DFT results

amorphous multicomponent oxide with In, Ga and Zn cations in a mole ratio of 1:3:6, Zn atom (bonded to 4 O; 3.41 Å from the defect) at an O vacancy (charge +2; the missing O was bonded to 1 In and 2 Zn; nearest metals In at 2.1 Å, Zn at 2.3 Å, Zn at 3.0 Å, Ga at 3.3 Å and Zn at 3.4 Å) by LAK on r2SCAN geometries (remark: such values missed their lab check; a learned potential made the glass) -> ⁶⁷Zn NQCC (C_Q) 35.8 MHz